1. hexagonal manganese cobalt germanide (MnCoGe) (space group P63/mmc), vanadium on the Mn site, 16.7% V: v2-sregTM (remark: doubtful) electronic density of states near the Fermi level (within about 0.4 eV) 0.786 states/eV per atom, spin polarization ratio near the Fermi energy -9.70 %, total spin magnetic moment of the cell 14.71 μB, largest single-site spin moment (m_max) 2.699 μB